Task: estimate the r²SCAN result for LaYSbSe in P2/m.
Answer: cell volume per atom 29.5 Å^3/atom

Q: What does r²SCAN give for GaAg₂EuGe in I4mm?
A: The cell volume per atom is 20.8 Å^3/atom.

Task: estimate the PBEsol result for ordered Sr₀.₅Ca₀.₅YAu₂Zn₂ in C2/m.
Answer: cell volume per atom 21.6 Å^3/atom

Task: estimate the r²SCAN result for KNa2VO4 in I-42m (at 2.5 GPa).
Answer: cell volume per atom 14.2 Å^3/atom